{"formula": "rhombohedral ordered RbI0.625Br0.375", "sg": "R-3m", "xc": "r²SCAN+rVV10", "nearest-neighbour Rb–Br distance [Å]": 3.48, "nearest-neighbour Rb–I distance [Å]": 3.57}
{"formula": "monoclinic Pd5NiAs4", "sg": "C2/m", "xc": "DFT-HSE06", "calculated energy band gap [eV]": 0.00}
{"formula": "orthorhombic K6TeCl4", "sg": "Cmcm", "xc": "r²SCAN+rVV10", "mean Bader charge on potassium atoms [e]": 0.82, "mean Bader charge on tellurium atoms [e]": -1.51, "mean Bader charge on chlorine atoms [e]": -0.86}
{"formula": "CaSeO3", "sg": "P21/c", "xc": "DFT-r2SCAN", "Se 4p electron count per atom (filled states)": 2.1, "band center ε_4p − E_VBM of occupied Se states [eV]": -4.79, "O 2p electron count per atom (filled states)": 5.0, "band center ε_2p − E_VBM of occupied O states [eV]": -2.54}
{"formula": "Sc2MgPd4Al", "sg": "P4/mmm", "xc": "DFT-r2SCAN", "lightness (L*)": 71, "a* coordinate in CIELAB color space": 5, "CIE b*": 10, "CIELAB chroma C*": 11}
{"formula": "CsAgSrBr4", "sg": "P21/m", "xc": "r²SCAN + spin-orbit coupling", "spin-splitting energy ΔE (VB) [meV]": 0.00, "α (VB spin splitting) [eV Å]": 0.00, "conduction-electron spin splitting [meV]": 0.00, "conduction-band spin-splitting constant α [eV Å]": 0.00}
{"formula": "monoclinic K3CuF6 (potassium hexafluorocuprate(III))", "sg": "P21/c", "xc": "DFT-r2SCAN", "magnetic moment per atom [μB/atom]": 0.00}
{"formula": "monoclinic PdHg2Tl2Cl8", "sg": "C2/m", "xc": "DFT-HSE06", "calculated minimum vertical gap between the valence and conduction bands [eV]": 3.12, "calculated band-gap energy (incl. SOC) [eV]": 2.91, "calculated minimum direct band gap with spin-orbit coupling [eV]": 3.10}
{"formula": "La2IrSn2", "sg": "C2/m", "xc": "DFT-r2SCAN", "⟨ε_2^inter⟩ (800–2500 nm)": 29}
{"formula": "monoclinic MoTlK2F6", "sg": "P21/c", "xc": "r²SCAN+U", "Mo magnetic moment [μ_B]": 1.76}
{"formula": "tetragonal Co4ZrCaP4", "sg": "P4/mmm", "xc": "DFT-r2SCAN", "remark": "metallic, and in good metals electrons carry most of the heat", "B/G ratio": 1.46, "longitudinal wave speed c_L [km s⁻¹]": 6.80, "v_t [km s⁻¹]": 4.07, "v_m [km s⁻¹]": 4.51, "θ_Debye [K]": 566, "minimum phonon thermal conductivity [W/m-K]": 1.5}
{"formula": "triclinic C24H34N4O6", "sg": "P-1", "xc": "r²SCAN+rVV10", "effective mass of electrons in the [1−10] direction [m₀]": 1.4, "effective electron mass at 10° to the [110] direction [m₀]": 4.8}
{"formula": "Ba3Sc2O5I2", "sg": "I4/mmm", "xc": "r²SCAN+rVV10", "VB1–VB2 splitting [eV]": 0.00}
{"formula": "Cu2O(SeO4)", "sg": "C2/m", "xc": "DFT-r2SCAN", "cell volume per atom [Å³/atom]": 12.6}
{"formula": "monoclinic Ir3Rh3Y2B4", "sg": "P2/m", "xc": "DFT-r2SCAN", "DOS at the Fermi level (SOC included) [per eV per atom]": 0.34, "cohesive energy E_c including the spin-orbit interaction [eV atom⁻¹]": 6.42}
{"formula": "Pd6PtBi", "sg": "P4/mmm", "xc": "DFT-r2SCAN", "Pd 4d electron count per atom (filled states)": 9.3, "band center ε_4d − E_F of occupied Pd states [eV]": -2.51, "Pt 5d electron count per atom (filled states)": 9.0, "band center ε_5d − E_F of occupied Pt states [eV]": -2.49, "Bi 6s electron count per atom (filled states)": 1.7, "band center ε_6s − E_F of occupied Bi states [eV]": -11.46}
{"formula": "triclinic C12H14BrCuN2", "sg": "P-1", "xc": "r²SCAN+rVV10", "C45 [GPa]": 2.3, "C46 [GPa]": -3.6, "C56 [GPa]": -1.4}
{"formula": "triclinic VEu2F8", "sg": "P-1", "xc": "DFT-HSE06", "calculated energy band gap [eV]": 0.26}
{"formula": "TaFe2Pd", "sg": "P4/mmm", "xc": "DFT-r2SCAN", "tantalum electric field gradient (V_zz) [×10²¹ V/m²]": 0.22, "(V_xx − V_yy)/V_zz at the Ta site": 0.00, "magnitude of C_Q(Ta) [MHz]": 17.0, "highest zero-field quadrupole resonance frequency of the Ta nuclei [MHz]": 3.65, "iron electric field gradient (V_zz) [×10²¹ V/m²]": -2.20, "(V_xx − V_yy)/V_zz at the Fe site": 0.56}
{"formula": "tetragonal Cu2Ho2O2SeS", "sg": "P4mm", "xc": "r²SCAN shifted to the HSE06 gap", "remark": "4f levels left out", "calculated E_onset − E_g [eV]": 0.05, "optical absorption edge at 10 μm⁻¹ (direct transitions only) [eV]": 3.63, "α_direct at λ = 589 nm [per μm]": 0.00, "theoretical maximum power conversion efficiency of a 0.5 μm thick solar cell from direct absorption [%]": 11.0}
{"formula": "trigonal VCaAsO6", "sg": "P-31c", "xc": "DFT-r2SCAN", "in-plane (ab) electron effective mass [m₀]": 0.95}
{"formula": "Nb3Rh3Ir2", "sg": "Pmmm", "xc": "DFT-r2SCAN", "lightness (L*)": 83, "a* coordinate in CIELAB color space": 0.00, "CIE b*": -1, "CIELAB chroma C*": 1}
{"formula": "rhombohedral Zn2P2Se6 (zinc phosphorus triselenide)", "sg": "R-3", "xc": "r²SCAN+rVV10", "Zn 3d electron count per atom (filled states)": 10, "band center ε_3d − E_VBM of occupied Zn states [eV]": -6.59, "P 3p electron count per atom (filled states)": 3.0, "Se 4p electron count per atom (filled states)": 4.6, "band center ε_4p − E_VBM of occupied Se states [eV]": -2.68}
{"formula": "Sc6Sn2B", "sg": "Fm-3m", "xc": "DFT-r2SCAN", "average atomic basin volume of scandium from Bader analysis [Å^3]": 14.1, "average atomic basin volume of tin from Bader analysis [Å^3]": 42.1, "average atomic basin volume of boron from Bader analysis [Å^3]": 20.3}